Calculated properties

We ran DFT-r2SCAN on the (100) facet of Mg(OH)F in Pnma (F-terminated, with Mg beneath) and found that its surface energy per unit area is 0.79 J m-2.